1. KPbInCl6 (P-31c): r²SCAN+rVV10 ΔE(VB1–VB2) 0.00 eV
2. NaSeF5 (Pnma): r²SCAN ΔE(VB1–VB2) 0.00 eV